Crystal  Space group  System  Functional  Result
SbGaSe2S  -  nanosheet  DFT-PBE  electron affinity 4.85 eV
Ge3SiO8  Immm  neutral Si-on-Ge antisite (site 2 of 2), 36-atom cell  DFT-PBE  calculated widest gap near the Fermi level 1.925 eV; calculated gap between filled and empty levels 1.925 eV